Calculated properties

- gaseous AlMe(OtBu), name: (tert-butoxo)(methyl)aluminium: G0W0@ωB97X-D3(BJ)//ωB97X-D3(BJ) (remark: not checked against measurements) negative of the energy of occupied level 13 relative to vacuum, counted from the highest, degenerate levels grouped 18.6 eV, negative of the energy of occupied level 14 relative to vacuum, counted from the highest, degenerate levels grouped 21.9 eV, negative of the energy of occupied level 15 relative to vacuum, counted from the highest, degenerate levels grouped 22.4 eV, negative of the energy of occupied level 16 relative to vacuum, counted from the highest, degenerate levels grouped 24.8 eV, negative of the energy of occupied level 17 relative to vacuum, counted from the highest, degenerate levels grouped 30.1 eV